First-principles data

Compound & Symmetry & System & Method & Result \\
\hline
BaPd & Pnma, orthorhombic & - & r²SCAN & ΔH_f -0.6 eV atom⁻¹ \\
Li4Ni3GaGe2 & R3m, rhombohedral & - & r²SCAN & ΔH_f -0.4 eV atom⁻¹ \\
BaHfS3 & Pm-3m & - & r2SCAN+rVV10 & mass density 5.55 g/cc; decomposition energy (negative if stable) 29 meV per atom; cohesion energy 5.76 eV atom⁻¹ \\
Ag2TaNbO6 & R3 & - & r2SCANh & mean atomic volume 12 Å³/atom \\
Na6OTe2 & Fm-3m, cubic & - & r2SCAN+rVV10 & ΔH_f -1.1 eV atom⁻¹ \\
K2BaMgBi2 & Pmc21, orthorhombic & - & r2SCAN+rVV10 & mass density 4.90 g/cc; cohesion energy 2.60 eV atom⁻¹ \\
Cu2ZnGa2S5 & C2, monoclinic & - & HSE & computed bandgap 2.2 eV \\
Cs2MnF5 & P4/mmm, tetragonal & - & r²SCAN & magnetic moment per atom 0.0 μB per atom \\
K2MnTiSe4 & I-42m, tetragonal & - & r²SCAN & computed bandgap 1.5 eV \\
Eu2Ti2O7 & C2/m, monoclinic & - & GGA-PBEsol & f-electron excitation energy to the unoccupied bands in the Hubbard-I approximation 8.2 eV \\
La3Ni2Pd2Zn4 & Immm & no spin & r²SCAN & K_0 80 GPa \\
LaCuSnS3 & P21/m & - & HSE & computed bandgap 0.6 eV \\
Ti2GaC MAX phase & P63/mmc & - & r²SCAN & mass density 5.38 g/cc; decomposition energy (negative if stable) -25 meV per atom; DOS at the Fermi level 0.33 per eV per atom \\
CuZn2GaTe4 & I-42m, tetragonal & - & r2SCANh & computed bandgap 1.7 eV \\
Ac2VTcO6 & R-3, rhombohedral & transition: Curie & r2SCAN linear response, Monte Carlo & linear-response Curie temperature T_C 730 K \\
alpha-MoCl3 & C2/m & element: Mo & r2SCAN+U (U by linear response) & E_g (r2SCAN with its own linear-response U, no V) 4.04 eV \\